Calculations on LuAs2O4Cl (space group P4/mmm) with r²SCANh+SOC yield a calculated VBM–CBM gap of 1.36 eV.